Task: estimate the r²SCAN + spin-orbit coupling result for n-type conduction in SnZrO4 (I-4m2).
Answer: Seebeck coefficient α for a doping density of 1e+18/cm³ at 300 K -404 μV K⁻¹, Seebeck coefficient α for a doping density of 1e+19/cm³ at 300 K -213 μV K⁻¹ and Seebeck coefficient α for a doping density of 1e+20/cm³ at 300 K -69 μV K⁻¹